Calculated properties

Formula  Case  Theory  Atoms-in-molecules (AIM) charge of one oxygen atom 3.8 Å from the defect's center [e]  Atoms-in-molecules (AIM) charge of one oxygen atom 5.0 Å from the defect's center [e]  Atoms-in-molecules (AIM) charge of one oxygen atom 5.1 Å from the defect's center [e]  Atoms-in-molecules (AIM) charge of one oxygen atom 5.3 Å from the defect's center [e]  Atoms-in-molecules (AIM) charge of one zirconium atom 5.8 Å from the defect's center [e]
baddeleyite (zirconium oxide)  Al–vacancy defect pair (Al_Zr–v_O), defect charge +1, O site with CN = 3, host d(O–Zr) = 2.05–2.16 Å  DFT-r2SCAN  -1.36  -1.35  -1.34  -1.33  2.67